DFT (r2SCAN) predicts that tetragonal Mg₂Hg (I4/mmm, No. 139) has a density of 6.65 g/cm³, an energy above competing phases of 63 meV/atom, a cohesive energy of 1.46 eV/atom and a states at Fermi level of 0.24 per eV per atom.
r2SCAN+rVV10 gives tetragonal Ba₃P₂ (I4̄2d, No. 122) a density of 4.50 g/cm³, an energy above competing phases of -26 meV/atom and a cohesive energy of 4.01 eV/atom.